compound & system & functional & remark & activation energy E$_a$ (reference: reactants adsorbed separately) [eV] & E$_a$,rev (from separately adsorbed products) [eV] & TS energy shift, covered minus clean surface, gas-referenced [eV] \\
\hline
the reaction HCOOH* + O* → HCOO* + OH* on Ru(0001) precovered with 11.8 O per nm² & 1.02 nm² cell & r²SCAN+rVV10//rev-vdW-DF2 & the same calculation in rev-vdW-DF2 missed its lab check on clean surfaces' barriers & 0.64 & 0.83 & 1.49 \\